Compound & System & Theory & Remark & Result \\
\hline
P63/mmc Tl(10-10) on I-42m Cu2WS4(001) & - & r2SCAN+rVV10 with HSE06 band edges & this method failed a lab check: a barrier's change between two metals on one substrate & φ$_{Bn}$ 0.30 eV; φ$_{Bp}$ 2.01 eV \\
Pm-3m YAg(111) on P63/mmc BN(0001) & - & r2SCAN+rVV10 & this method failed a lab check: work of separation & work of interfacial separation 0.42 J/m² \\
Ti$_{2}$AlN(10$\bar{1}$0) (P6$_{3}$/mmc)/GeO$_{2}$(100) (P4$_{2}$/mnm) & - & r2SCAN+rVV10 with HSE06 band edges & this method failed a lab check: a barrier's change between two metals on one substrate & φ$_{Bn}$ -0.13 eV; φ$_{Bp}$ 3.88 eV \\
SrCO$_{3}$(001) (Pnma)/LaCuO$_{2}$(01$\bar{1}$2) (R$\bar{3}$m) & - & r2SCAN+rVV10 & - & work of interfacial separation 0.81 J/m²; d$_{min}$ (film–substrate) 2.43 Å; interface dipole barrier -1.31 eV \\
O as an interstitial at the interface of Sc3Si5(11-20) on Si(001) & 1.12×10¹⁴ per cm² & DFT-r2SCAN & another sort of site lies lower; an idealized interface; this method failed its lab check & energy of an interstitial in bulk Si relative to the main interface site 1.50 eV; E(interstitial at interface) − E(main interface site) 0.00 eV; energy change on moving from the main interface site to an interstitial site in the interior of Sc$_{3}$Si$_{5}$ 1.02 eV; relative energy (Si site in bulk-like Sc$_{3}$Si$_{5}$ vs. main interface site) 0.92 eV \\
junction between SrTiO$_{3}$ and KTaO$_{3}$, strained to K$_{0.5}$Ag$_{0.5}$Ta$_{0.25}$Sb$_{0.75}$O$_{3}$ (001) & - & a dielectric-dependent hybrid with spin–orbit coupling & this method failed a lab check: barrier for electrons & CBM of KTaO$_{3}$ relative to SrTiO$_{3}$ -0.060 eV \\
YP(100) (Fm$\bar{3}$m)/NiSb(10$\bar{1}$1) (P6$_{3}$/mmc) & - & r2SCAN+rVV10 & - & work of interfacial separation 1.80 J/m²; d$_{min}$ (film–substrate) 2.30 Å; contact potential difference -0.43 eV \\
Ni$_{3}$Sn$_{4}$ on top of In$_{2}$AsP(001) & - & DFT-r2SCAN & - & energy per unit interface area 0.79 J/m² \\
interface between a-BNbO$_{4}$ and GaN & - & r2SCAN with hybrid band edges & a learned potential made the glass & valence-band offset ΔE$_{v}$ (barrier for holes from GaN into BNbO$_{4}$) 1.703 eV \\
RbSmSe$_{2}$(10$\bar{1}$4) (R$\bar{3}$m)/CuInTe$_{2}$(110) (I$\bar{4}$2d) heterostructure & - & r2SCAN+rVV10 with HSE06 band edges & 4f levels left out & VBM of RbSmSe$_{2}$ relative to CuInTe$_{2}$ -1.06 eV; CBM of RbSmSe$_{2}$ relative to CuInTe$_{2}$ 0.62 eV \\
CuAu(101) bonded to CaTiO$_{3}$(100) (orthorhombic perovskite structure) & - & r2SCAN+rVV10 & this method failed a lab check: a work of adhesion's change between two substrates & work of separation (WoS) 0.79 J/m²; work of adhesion W$_{ad}$ (at most 2γ_metal) 0.79 J/m²; contact angle 116 degrees \\
interface between a-Ba$_{0.8}$Y$_{0.2}$O$_{1.1}$ and GaN & - & dielectric-dependent PBE0 & a learned potential made the glass & calculated insulator band gap 4.097 eV \\